| formula | space group | theory | result |
|---|---|---|---|
| CoCuGeSi | Pm, No. 6 | DFT-PBEsol | unit cell dimension a 5.269 Å; b-axis lattice constant 3.387 Å; cell length c 5.797 Å; density 7.165 g/cm3; mean nearest-neighbour distance 2.310 Å; cell angle beta (conventional cell) 90.07 deg |
| InAlMgO4 | R3m | hybrid DFT (HSE06) | calculated E_gap 4.05 eV |